Simulation summary

- K2ZnSiO4 (space group Pca21): HSE06 computed min. direct gap 5.51 eV, computed energy gap including spin-orbit interaction 5.47 eV
- Na₂CuBr₄ (space group C2/m): HSE06 computed min. direct gap 2.41 eV
- Rb3PaO4 (space group Cmmm): HSE06 computed min. direct gap 3.86 eV, computed energy gap including spin-orbit interaction 3.73 eV, computed min. direct gap (incl. SOC) 3.73 eV
- Cs₃Ac(AsO₄)₂ (space group P-3m1): HSE06 computed min. direct gap 5.63 eV, computed energy gap including spin-orbit interaction 5.57 eV, computed min. direct gap (incl. SOC) 5.57 eV
- KLiBaF₄ (space group Cmcm): r2SCAN computed min. direct gap 7.56 eV
- Ga₃O₃N (space group Pm): HSE06 computed min. direct gap 2.59 eV, computed energy gap including spin-orbit interaction 2.56 eV
- C₁₀H₂₄AlNO (space group P-1): HSE06 computed min. direct gap 5.54 eV, computed energy gap including spin-orbit interaction 5.49 eV
- UHICl (space group R3m): HSE06 computed min. direct gap 2.30 eV
- Ba₃Hf₂O₇ (space group I4/mmm): HSE06 computed min. direct gap 5.29 eV, computed energy gap including spin-orbit interaction 5.17 eV, computed min. direct gap (incl. SOC) 5.20 eV
- K2YSbSe4 (space group P2/m): r2SCAN+rVV10 computed min. direct gap 1.72 eV, computed energy gap including spin-orbit interaction 1.62 eV
- Ag6Cl5F (space group C2/m): r2SCAN computed min. direct gap 1.15 eV
- SnN2F4 (space group P-1): HSE06 computed min. direct gap 6.52 eV, computed energy gap including spin-orbit interaction 6.03 eV, computed min. direct gap (incl. SOC) 6.53 eV
- Ra3Sb2S8 (space group P-3m1): r2SCAN+rVV10 computed min. direct gap 1.78 eV, computed energy gap including spin-orbit interaction 1.79 eV
- KSb₂O₄H₂Te₂ (space group R-3): HSE06 computed min. direct gap 0.98 eV, computed energy gap including spin-orbit interaction 0.81 eV, computed min. direct gap (incl. SOC) 0.81 eV
- uranium nitride bromide (UNBr) (space group P4/nmm): HSE06 computed min. direct gap 1.80 eV
- C₉H₉ClO₃ (space group P2₁): HSE06 computed min. direct gap 4.32 eV, computed energy gap including spin-orbit interaction 4.30 eV